Calculated properties

With r²SCAN, we obtain for V2Ni6Pt (space group C2/m) a density of states at the Fermi level of 0.83 per eV per atom.